the aqueous cleavage of the Si-C bond of Si(OH)2F-CH3 (a cluster model of a low-k organosilicate) by OH⁻ with N(CH3)4⁺, 3 further explicit waters, etchant at 1 mol/L, its parts already together, associative path by PBE0-D3(BJ)/SMD//B3LYP-D4 (remark: this method missed its lab check; the change with temperature is unreliable; B3LYP-D4 and ωB97M-V disagree, so the saddle may be misplaced) → log10 of the Eyring rate per bond in s⁻¹ (80 °C, 1 mol/L of preassociated etchant) -6.7
reaction of F⁻ in water that breaks the Si-O bond of SiH(CH3)2-OSiH3 (cluster model of a silylated oxide or low-k film), associative pathway, 3 additional explicit waters, etchant concentration 1 mol/L by ωB97M-V/C-PCM//B3LYP-D4 (remark: this method missed its lab check; the change with temperature is unreliable) → log10 of the Eyring rate per bond in s⁻¹ (80 °C, 1 mol/L of etchant) 1.0
HF attack on cluster-modeled low-k organosilicate (Si(OH)3-CH3) in water with Si-C bond rupture, associative pathway, 6 additional explicit waters, etchant concentration 1 mol/L by PBE0-D3(BJ)/SMD//B3LYP-D4 (remark: this method missed its lab check; the change with temperature is unreliable) → log10 of the Eyring rate per bond in s⁻¹ (80 °C, 1 mol/L of etchant) -13.6
the aqueous oxidation of the Si-Si bond of Si(OH)3-SiH2OH (a cluster model of silicon) by peracetic acid, 3 further explicit waters, etchant at 1 mol/L, multistep oxidation by ωB97M-V/C-PCM//B3LYP-D4 (remark: this method missed its lab check; the change with temperature is unreliable; a lower path may exist) → log10 of the Eyring rate per bond in s⁻¹ (80 °C, 1 mol/L of etchant) -3.4